At the SevenNet-0 (machine-learned potential) level, ordered CdSe0.25S0.75 (P-43m) shows a volume per atom of 27 Å^3/atom.

According to revPBE, the (100) surface of HfTi3 (Imm2) (9.0 Å film) has a density of states within about 0.2 eV of the Fermi energy of 1.037 states/eV per atom.